Simulation summary

r²SCAN run on polar orthorhombic (Pca21) ZrO2 with Gd on 6.25% of the cation sites and compensating vacancies on 1.56% of the O sites, (111) film at -1% biaxial strain, one quasi-random Zr30Gd2O63 cell (remark: not checked against measurements) finished: mean static permittivity (at fixed strain) = 27.0, static permittivity normal to the film (at fixed strain) = 26.4, mean optical permittivity = 4.96, static permittivity along the long axis a (at fixed strain) = 21.3, static permittivity along b (at fixed strain) = 27.4, static permittivity along the polar axis c (at fixed strain) = 32.4
HSE run on monoclinic (P21/c) Hf0.5Zr0.5O2 with Si on 6.25% of the cation sites, stress-free, one quasi-random Hf15Zr15Si2O64 cell finished: mean static permittivity (at fixed strain) = 17.7, lowest principal static permittivity (at fixed strain) = 15.2, middle principal static permittivity (at fixed strain) = 17.9, highest principal static permittivity (at fixed strain) = 19.9
r²SCAN run on Hf₀.₅Zr₀.₅O₂ in the polar orthorhombic Pca2_1 structure with Al replacing 6.25% and Ce replacing 3.12% of the cations, charge-balanced by vacancies on 1.56% of the O sites, stress-free, one quasi-random Zr15Hf14Al2CeO63 cell finished: mean static permittivity (at fixed strain) = 24.9, static permittivity along the long axis a (at fixed strain) = 20.8, static permittivity along b (at fixed strain) = 26.7, static permittivity along the polar axis c (at fixed strain) = 27.4
r²SCAN run on tetragonal P42/nmc ZrO₂ with Ce substituting 12.5% of the cations, stress-free, one quasi-random Zr28Ce4O64 cell (remark: the same calculation in r2SCAN+rVV10 missed its lab check) finished: mean static permittivity (at fixed strain) = 54.7, lowest principal static permittivity (at fixed strain) = 20.5, middle principal static permittivity (at fixed strain) = 69.3, highest principal static permittivity (at fixed strain) = 74.2
r2SCAN+rVV10 run on monoclinic (P21/c) Hf0.5Zr0.5O2 with Sc on 12.5% of the cation sites and compensating vacancies on 3.12% of the O sites, clamped to the polar phase's (001) plane at -2% biaxial strain, in its own lowest orientation, one quasi-random Hf14Zr14Sc4O62 cell (remark: not checked against measurements) finished: mean static permittivity (at fixed strain) = 16.9, static permittivity normal to the film (at fixed strain, with its long axis along the film's normal and its twofold axis in the film's plane) = 15.3, mean optical permittivity = 4.67, lowest principal static permittivity (at fixed strain) = 14.9, middle principal static permittivity (at fixed strain) = 17.8, highest principal static permittivity (at fixed strain) = 18.2
DFT-LDA run on TiO₂/GeO₂ superlattice (rutile phase, (001) stacking), 2 and 1 cation planes in turn, stress-free, space group P21/c, the ideal rutile cell's axes a ≤ b, single domain at 0 K and fixed strain (remark: the same calculation in r2SCAN+rVV10 missed its lab check; its symmetry isn't settled; undoped rutile TiO2 comes out much too soft) finished: mean static permittivity = 62.7, static permittivity normal to the layers = 54.9, static permittivity along a = 66.2, static permittivity along b = 67.0, static permittivity along c = 54.9
DFT-LDA run on Y/Al co-doped SrTiO₃ perovskite (2 Y replacing Sr and 2 Al replacing Ti per 8 f.u.), one quasi-random cell, stress-free, space group P1, pseudocubic axes a ≤ b ≤ c, single domain at 0 K and fixed strain (remark: the same calculation in r2SCAN+rVV10 missed its lab check; the cell is polar, so this may be a frozen ferroelectric's response; omits the quantum motion that keeps real SrTiO3 non-polar) finished: mean static permittivity = 69.8, static permittivity along a = 76.5, static permittivity along b = 65.8, static permittivity along c = 67.2
r2SCAN+rVV10 run on tetragonal (P42/nmc) phase of HfO₂ with cation-site Ta on 12.5% of cation sites and anion-site N on 6.25% of anion sites, stress-free, one quasi-random Hf28Ta4O60N4 cell (remark: this method missed its lab check; the tetragonal cell is distorted, and is tetragonal only on average) finished: mean static permittivity (at fixed strain) = 31.7, lowest principal static permittivity (at fixed strain) = 19.1, middle principal static permittivity (at fixed strain) = 36.8, highest principal static permittivity (at fixed strain) = 39.3
r²SCAN run on Hf₀.₅Zr₀.₅O₂:(Al,W) in the polar Pca2₁ phase, on 6.25% and 3.12% of cation sites respectively, stress-free, one quasi-random Zr15Hf14Al2WO64 cell finished: mean static permittivity (at fixed strain) = 26.2, static permittivity along the long axis a (at fixed strain) = 20.1, static permittivity along b (at fixed strain) = 29.0, static permittivity along the polar axis c (at fixed strain) = 29.7
DFT-LDA run on monoclinic (P21/c) Hf0.5Zr0.5O2 with Ba on 6.25% of the cation sites and compensating vacancies on 3.12% of the O sites, clamped to the polar phase's (001) plane at +2% biaxial strain, in its own lowest orientation, one quasi-random Hf15Zr15Ba2O62 cell (remark: not checked against measurements) finished: mean static permittivity (at fixed strain) = 18.5, static permittivity normal to the film (at fixed strain, with its long axis in the film's plane and its twofold axis in the film's plane) = 20.6, mean optical permittivity = 5.07, lowest principal static permittivity (at fixed strain) = 15.8, middle principal static permittivity (at fixed strain) = 19.1, highest principal static permittivity (at fixed strain) = 20.7
r²SCAN run on Hf₀.₅Zr₀.₅O₂:N in the monoclinic P21/c phase, N on 3.12% of the anion sublattice, compensating V_O on 1.56% of sites, stress-free, one quasi-random Hf16Zr16O61N2 cell finished: mean static permittivity (at fixed strain) = 18.9, lowest principal static permittivity (at fixed strain) = 16.0, middle principal static permittivity (at fixed strain) = 19.7, highest principal static permittivity (at fixed strain) = 20.8
DFT-LDA run on P42/nmc tetragonal modification of Hf₀.₅Zr₀.₅O₂, stress-free, one quasi-random Hf16Zr16O64 cell (remark: the same calculation in r2SCAN+rVV10 missed its lab check; functionals disagree widely) finished: mean static permittivity (at fixed strain) = 46.2, lowest principal static permittivity (at fixed strain) = 19.2, middle principal static permittivity (at fixed strain) = 59.3, highest principal static permittivity (at fixed strain) = 60.1
DFT-LDA run on Sr-doped, O-deficient tetragonal ZrO₂ (P42/nmc) with Sr on 6.25% of cation sites and compensating vacancies on 3.12% of O sites, clamped to the polar phase's (111) plane at -2% biaxial strain, in its own lowest orientation, one quasi-random Zr30Sr2O62 cell (remark: the same calculation in r2SCAN+rVV10 missed its lab check; linear only in small fields; functionals disagree widely) finished: mean static permittivity (at fixed strain) = 37.0, static permittivity normal to the film (at fixed strain, with its fourfold axis at about 55° to the film's normal) = 34.7, lowest principal static permittivity (at fixed strain) = 23.2, middle principal static permittivity (at fixed strain) = 32.4, highest principal static permittivity (at fixed strain) = 55.3
DFT-LDA run on Ca-doped, O-deficient tetragonal ZrO₂ (P42/nmc) with Ca on 3.12% of cation sites and compensating vacancies on 1.56% of O sites, clamped to the polar phase's (111) plane at +3% biaxial strain, in its own lowest orientation, one quasi-random Zr31CaO63 cell (remark: the same calculation in r2SCAN+rVV10 missed its lab check; the tetragonal cell is distorted, and is tetragonal only on average; linear only in small fields) finished: mean static permittivity (at fixed strain) = 34.3, static permittivity normal to the film (at fixed strain, with its fourfold axis at about 55° to the film's normal) = 25.9, lowest principal static permittivity (at fixed strain) = 21.6, middle principal static permittivity (at fixed strain) = 34.8, highest principal static permittivity (at fixed strain) = 46.5
DFT-LDA run on polar orthorhombic (Pca21) ZrO2 with Ga on 6.25% of the cation sites and Ta on 6.25% of the cation sites, stress-free, one quasi-random Zr28Ga2Ta2O64 cell finished: mean static permittivity (at fixed strain) = 25.4, static permittivity along the long axis a (at fixed strain) = 21.1, static permittivity along b (at fixed strain) = 27.7, static permittivity along the polar axis c (at fixed strain) = 27.4
GGA-PBEsol run on TiO₂ in the rutile structure with Ga on 2 of the Ti sites and 1 O site left vacant in 8 formula units, lowest arrangement found, (110) film at +2% biaxial strain, space group P1, the ideal rutile cell's axes a ≤ b, single domain at 0 K and fixed strain (remark: the same calculation in r2SCAN+rVV10 missed its lab check; for one orientation of the dopants; the cell is polar, so this may be a frozen ferroelectric's response; undoped rutile TiO2 comes out much too soft) finished: mean static permittivity = 59.1, static permittivity normal to the film = 59.5, static permittivity along a = 44.1, static permittivity along b = 60.9, static permittivity along c = 72.2